First-principles data

Compound & System & Method & Remark & Bader net atomic charge (NAC) of Sn [e] & Total ligand charge by Bader partitioning [e] & Outward shift of the Sn atom [Å] & d$_{min}$(Sn–surface) [Å] & Remaining back-bond count of the Sn atom to the surface \\
\hline
fluorinated rutile SnO$_2$ (110) facet with 9.3 × 10¹⁴ F atoms/cm² & top Sn atom (originally bonded to 5 O and 1 F) carrying 1 HCOO (the surface has 1 F fewer), cell area 1.29 nm² & r2SCAN+rVV10 & a state may be metastable; sensitive to the slab's thickness & 2.58 & -0.59 & 0.16 & 2.11 & 5 \\